oxygen-vacancy–nitrogen complex near the interface of an amorphous Al₂O₃ film on amorphous InGa₃Zn₂O₈, 1.1 Å into the a-InGa₃Zn₂O₈ from interface 1 / TASK (remark: one site in one model; the glass itself may hold the carrier; the passivant doesn't stay bonded at the defect; includes a wider rearrangement of the stack; an unsure charge correction; its depth differs with its charge; the same calculation in HSE06 missed its lab check) / transition level above valence band of amorphous InGa3Zn2O8 (+5/+4): 0.53 eV
In_Hf near the a-HfO₂/a-InGa₃Zn₂O₈ interface, a-HfO₂ side, 0.4 Å from interface 1, site with 6 O nearest neighbors / HISS (remark: one site in one model; a metastable level in HSE06; the same calculation in HSE06 missed its lab check) / transition level above valence band of amorphous InGa3Zn2O8 (0/-1): 1.89 eV